| Compound | Case | Functional | Remark | Result |
|---|---|---|---|---|
| monoclinic HfO₂(1̄11) chlorinated to 2.3 Cl/nm² at terminal sites and 6.9 Cl/nm² at bridging sites | reaction Cl* + MoO2Cl2 → MoO2Cl3* (bound by one of its O in the place of that Cl), 1.31 nm² cell | r²SCAN+rVV10 | not checked against measurements; includes the strain of a crowded layer | reaction energy to the adsorbed products, relative to the separated reactants -0.45 eV |
| clean Ru(0001) | bis(ethylcyclopentadienyl)ruthenium adsorbed on a full inhibitor layer of imidazole (bound by imidazole → C3H3N2* + ½ H2; 4.4 per nm²), 1.57 nm² cell | rev-vdW-DF2//r²SCAN+rVV10 | not checked against measurements | molecular adsorption energy (negative if bound) -0.58 eV |
| amorphous SiO₂ film surface with an areal OH density of 4.1/nm² | reaction O-H* + Ta(NtBu)(NMe2)3 → O-Ta(NtBu)(NMe2)2* + HNMe2 (Ta(NtBu)(NMe2)3 = (tert-butylimido)tris(dimethylamido)tantalum) at a full inhibitor layer of (dimethylamino)trimethylsilane (bound by SiMe3(NMe2) + H* → SiC3H9* + C2H7N; 2.8 per nm²), 1.45 nm² cell | HSE06-D3(BJ)//r²SCAN+rVV10 | not checked against measurements; one patch of a glass that a learned potential made; the slab has a lower form | reaction energy to the adsorbed products, relative to the separated reactants 0.66 eV; energy of the separated products relative to the separated reactants 0.76 eV |
| clean W(110) | reaction AlEt3 → AlEt2* + Et* (AlEt3 = triethylaluminium) at a full inhibitor layer of aniline (bound by aniline → C6H6N* + ½ H2; 2.7 per nm²), less one molecule per cell,, 1.48 nm² cell | r²SCAN+rVV10 | not checked against measurements | TS energy relative to separated reactants -1.74 eV; E_TS − E_IS, with the adsorbed state as initial state (IS) 0.37 eV; E_TS(inhibited) − E_TS(uninhibited), each at its best site 0.98 eV; reaction energy to the adsorbed products, relative to the separated reactants -2.24 eV |